Computed values

compound  case  method  remark  quadrupole coupling C_Q of ¹⁷O [MHz]  field-gradient asymmetry η
amorphous InGaZnO4  O atom (bonded to 1 In and 2 Ga at 1.83 to 2.26 Å), quenched structure 1, no defects  r2SCAN meta-GGA  such values missed their lab check; a learned potential made the glass  5.31  0.13